Task: estimate the r2SCAN result for interstitial N at the coincidence interface of C54 TiSi2(001) with N-terminated wurtzite AlN(000-1) (most stable interstitial site, one solute atom per 0.79 nm², matched at 4:9 surface cells, rotated by 0.1°, AlN strained by 2.5% and 1.9%, with a the shortest axis and c the longest) (remark: not checked against measurements; an idealized interface, with no sites tried inside the AlN).
Answer: ΔE_seg (bulk interstitial reference in TiSi2, negative = segregation favored) -2.11 eV

Task: estimate the HISS result for Ti on Si's site near the interface of nitrided SiO2 on the polar faces of 4H-SiC (3.1 Å into the 4H-SiC from interface 1, the Si face, (0001), of 4H-SiC against nitrided SiO2) (remark: one site in one model).
Answer: (0/-1) charge transition level above the VBM of 4H-SiC 2.80 eV

Task: estimate the harmonic transition-state theory on rev-vdW-DF2 result for the elementary step CHCCHCHCHCC* + * → CCCHCHCHCC* + H* on Rh(100) (remark: this method missed its lab check on barriers).
Answer: log10(kf/s⁻¹) at 200 °C 4.7, log10(kf/s⁻¹) at 300 °C 6.2, log10(kf/s⁻¹) at 400 °C 7.3 and log10 of the reverse rate constant in s⁻¹ at 300 °C, per site at unit coverages 7.3

Task: estimate the HSE06 result for the Al_Hf-Ti_Hf complex in o-hafnium oxide (Pca21, no. 29) (charge 0, spin 1/2, about C1 symmetry, nucleus: O with 1 Al at 2.01 Å, 2 Hf at 2.05 to 2.17 Å and 1 O at 2.26 Å, 2.26 Å from the atom with the most spin) (remark: a lower, rearranged state exists; the electron may be partly the host's own).
Answer: ¹⁷O hyperfine coupling (Axx + Ayy + Azz)/3 -57.3 MHz, ¹⁷O anisotropic HFCC A_aniso (A∥ = A_iso + 2A_aniso) -38.1 MHz, ¹⁷O quadrupole coupling constant -2.61 MHz, asymmetry parameter η 0.47, site spin magnetisation (Voronoi-cell integration) 0.227 electrons and integrated s spin density inside the atomic PAW sphere 0.008 electrons

Q: What does r2SCAN give for the Mo_W-H_i complex in 2H-tungsten disulfide (2H polytype, at the measured lattice, charge -1) (remark: such values missed their lab check, which had only other elements)?
A: The initial-state S 2p core-level binding-energy shift relative to the perfect crystal, averaged over 2 atoms 4.1 Å from the defect center is -0.54 eV, the S 2p XPS binding energy shift from the pristine host (initial-state approximation, one atom 4.2 Å away from the defect center) is -0.42 eV, the W 4f XPS binding energy shift from the pristine host (initial-state approximation, one atom 4.7 Å away from the defect center) is -0.40 eV and the S 2p XPS binding energy shift from the pristine host (initial-state approximation, one atom 5.1 Å away from the defect center) is -0.17 eV.

Task: estimate the rev-vdW-DF2 result for an ordered monolayer of the sulfonic acid C8H18O3S (R-SO3H → RSO3* + H*, R = octyl, H* on a surface anion) on bare (110) surface of RuO2 (remark: not checked against measurements; r2SCAN+rVV10's magnetism here may be an artefact; a small difference, which magnifies errors; at one density or more, without spin, though the layer may be magnetic).
Answer: ΔE_rxn per additional molecule for a coverage change from 2.55 to 3.40 nm⁻² (exothermic if negative) -1.5 eV

Q: What does r2SCAN give for a Ga atom (bonded to 4 O; 3.33 Å from the defect) at an O vacancy holding one H (charge -1; as H on metal; the missing O was bonded to 2 Ga; nearest metals Ga at 1.9 Å, Ga at 2.3 Å, Zn at 2.6 Å, Ga at 2.9 Å and Zn at 3.0 Å) in amorphous In-Ga-Zn oxide (In:Ga:Zn = 1:4:1) (remark: such values missed their lab check; a learned potential made the glass; metals trap two of the electrons, and in HSE06 such forms are almost never as stable as charge +1)?
A: The NQCC C_Q for Ga-71 is 12.3 MHz and the electric field gradient asymmetry parameter is 0.88.

Task: estimate the optB86b-vdW result for an antiparallel bilayer of boron phosphide on MoS2 sliding from AbA Ba to AbA Cb stacking (sites lettered from the bottom, anions in capitals, strained to a common lattice) (remark: not checked against measurements).
Answer: peak interlayer shear stress (out of AbA Cb stacking) 601 MPa

Q: What does ωB97M-V//ωB97X-D3(BJ) give for the gas-phase protolysis Ni(dmap)2 + N2H4 → Ni(NH2NH)(dmap) + Hdmap (Hdmap: 1-dimethylamino-2-propanol, dmap: 1-dimethylamino-2-propoxide) (remark: spin-contaminated)?
A: The quantum tunnelling correction factor at 100 °C from the Eckart model for the highest transition state is 1, the quantum tunnelling correction factor at 200 °C from the Eckart model for the highest transition state is 1, the quantum tunnelling correction factor at 300 °C from the Eckart model for the highest transition state is 1 and the quantum tunnelling correction factor at 400 °C from the Eckart model for the highest transition state is 1.

Task: estimate the r2SCAN result for an O atom (bonded to 2 Ga and 1 Zn; 3.71 Å from the defect) at an O vacancy with one H 2.2 Å away (charge -1; as H on metal; the missing O was bonded to 3 Ga; the metals nearest to the vacant site are Ga at 1.6 Å, Ga at 1.6 Å, Ga at 2.5 Å, Ga at 3.2 Å and Ga at 3.3 Å) in amorphous In-Ga-Zn oxide (In:Ga:Zn = 1:3:2) (remark: such values missed their lab check; a learned potential made the glass; metals trap two of the electrons, and in HSE06 such forms are almost never as stable as charge +1).
Answer: ¹⁷O quadrupole coupling C_Q (eQV_zz/h) 5.77 MHz and electric field gradient asymmetry parameter 0.23

Task: estimate the PW6B95-D3(BJ)//ωB97X-D3(BJ) result for the oxidative addition reaction Ru(CH2CHCHCH2)(CO)2 + CH4 → RuH(CH2CHCHCH2)(CH3)(CO)2 in the gas phase (remark: the same calculation in ωB97M-V missed its lab check on activation energies).
Answer: ΔHTS (298 K, singlet, step 2 of 2, vs. separated reactants) 71.3 kJ mol⁻¹

Task: estimate the PBEsol result for the band of the Hf-Cl stretch of Cl bonded to Hf (one mode per cell) at the reacting site before the step O-H* + O-HfCl3* → (O)2HfCl2* + HCl (earlier: HfCl4 binds at O-H and loses Cl as HCl) on hydroxylated monoclinic ZrO2(-111), with 4.5 bridging OH per nm² (1.3 nm² cell) (remark: such values missed their lab check in r2SCAN+rVV10; less sure, as it couples to atoms that were held).
Answer: band position (harmonic approximation) 336 cm^-1

Q: What does rev-vdW-DF2 give for Lu on W's site in free-standing monolayer 2H-WSe2 (remark: such values missed their lab check)?
A: The ε(-/2-) − Ev is 1.51 eV, the Ec − ε(-/2-) is 0.09 eV and the vacuum-referenced (-1/-2) charge transition level is -3.80 eV.

Q: What does r2SCAN give for a Cd_Zr center in rock-salt zirconium nitride (Fm-3m, no. 225) (remark: not checked against measurements)?
A: The relaxation volume ΔV_rel is 2.5 Å³, the rate of change of formation energy with (001) in-plane biaxial tensile strain is -64 meV/% and the dE_f/dε (uniaxial stress ∥ [100], tensile ε > 0) is -26 meV/%.

Q: What does a collision-limit estimate on ωB97M-V//PBE0-D3(BJ) give for the gas-phase reaction GaH2Me → GaHMe + H (remark: not checked against measurements)?
A: The upper bound on log10(k∞/s⁻¹) at 200 °C is -20.4, the upper bound on log10(k∞/s⁻¹) at 300 °C is -13.9 and the upper bound on log10(k∞/s⁻¹) at 400 °C is -9.3.

Q: What does HSE06 give for Cd on Ga's site next to Mn on Ga's site in wurtzite GaN (P63mc) (charge -1, spin 2, about Cs symmetry, nucleus: Ga with 4 N at 1.95 Å, 3.18 Å from the atom with the most spin, mean of 2 alike)?
A: The site spin magnetisation (Voronoi-cell integration) is 0.004 electrons, the integrated s spin density inside the atomic PAW sphere is 0.002 electrons and the p-projected spin magnetization within the atom's PAW sphere is 0.002 electrons.

Q: What does rev-vdW-DF2 give for the band of the antisymmetric N-C stretch of CH3 bonded to N (mixed with the rock of CH3 bonded to N; the lower in wavenumber of 2 such; one mode per cell) at the reacting site after the step SiMe3* → SiMe2* + Me* (earlier: SiMe3(NMe2) dissociates at its bond to NMe2) on adsorbate-free Ir(111) (1.0 nm² cell) (remark: such values missed their lab check in r2SCAN+rVV10; the product may have lower forms)?
A: The band position (harmonic approximation) is 983 cm^-1.

Q: What does r2SCAN+rVV10 give for the band of the In-O stretch of O bonded to Hf and In (one mode per cell) at the reacting site after the step Hf-O-H* + InMe3 → Hf-O-InMe2* + CH4 (earlier: HfCl4 binds at O-H and loses Cl as HCl, then H2O replaces the grafted group's Cl with OH, releasing HCl (three times)) on (101)-oriented alpha-cristobalite SiO2 with 4.9 Q3 Si-OH surface sites per nm² (1.6 nm² cell) (remark: the product may have lower forms; less sure, as it couples to atoms that were held)?
A: The relative weight of the specified vibration in the band is 66 %.

Q: What does rev-vdW-DF2 give for solid Ti(C5H4tBu)(C5H7N2)Cl2 (C5H7N2 has SMILES Cc1cc(C)[n-]n1) (molecular crystal, space group P-1, 2 formula units per primitive cell)?
A: The average titanium–chlorine bond length is 2.308 angstrom, the average titanium–nitrogen bond length is 2.009 angstrom, the average titanium–carbon bond length is 2.375 angstrom, the shortest C···H contact between neighbouring molecules is 2.60 angstrom, the shortest C···C contact between neighboring molecules is 3.23 angstrom and the shortest Cl···H contact between neighbouring molecules is 2.78 angstrom.

Q: What does HSE06 give for Ge on C's site next to Mg on C's site in C (Fd-3m) (in its lowest form at each charge)?
A: The ε(0/-) − Ev is 4.57 eV, the pressure coefficient of the energy separation from the VBM up to the (0/-1) level is 11 meV/GPa and the pressure coefficient of the depth of the (0/-1) charge transition level below the conduction band edge is -5 meV/GPa.

Q: What does B3LYP-D4/C-PCM with no outer waters give for aqueous-phase [Ca(SO4)(OH)(H2O)5]− (distorted pentagonal bipyramidal, singlet, ligand bound by 1 sulfuryl O; ligand, in any protonation state: sulfate)?
A: The bond distance d(O–H) for the H with the most positive atomic charge is 0.970 angstrom, the ZPVE is 390.4 kJ mol⁻¹ and the CN(Ca) is 7.

Task: estimate the LAK on r2SCAN geometries result for InN (P63mc) with Ge on 6.25% of the In sites (2.0×10²¹ cm⁻³) (periodic array of neutral dopants, at the undoped r2SCAN lattice, no spin-orbit coupling) (remark: not checked against measurements).
Answer: EF relative to the CB edge (undoped host, rigid bands, equal number of added electrons) 2.016 eV and g(EF) of the undoped host in the rigid-band model at equal electron concentration 2.9e+21 per eV per cm³

Task: estimate the ωB97M-V//r2SCAN+rVV10 result for the ligand transfer F* + SiCl(CH3)3 → Cl* + SiF(CH3)3, which hands Cl to a top Al atom (originally bonded to 5 F) on (01-12) surface of α-AlF3 at its pentacoordinate site (1.92 nm² cell) (remark: not checked against measurements; the ligand ends on another atom).
Answer: energy of reaction between the separated reactants and the separated products -0.07 eV and energy change on desorption of the gaseous product 1.14 eV

Task: estimate the PBEsol ΔSCF on HSE06 geometries result for an O atom (bonded to 1 Si at 1.60 Å and 1 Ga at 1.83 Å with an angle of 126°; 5.1 Å from the defect's centre; 0.9 Å into the amorphous SiO2 from the interface) at an N vacancy (charge -1; 3.4 Å into the GaN from the interface) in a stack of SiO2 on GaN(1-100) (remark: atoms' shifts narrowly missed their lab check; one small model of the interface).
Answer: O 1s chemical shift from the average binding energy in the bulk-like region of the amorphous SiO2 in the absence of the defect -1.70 eV, initial-state contribution to the O 1s core-level shift relative to the mean line position inside defect-free amorphous SiO2 -0.59 eV and final-state contribution to the O 1s core-level shift relative to the mean line inside defect-free amorphous SiO2 -1.11 eV